CrZn2 (space group P6_3/mmc) | r²SCAN | density 7.12 g/cm³ | E_coh 2.26 eV/atom | Fermi-level density of states 0.06 per eV per atom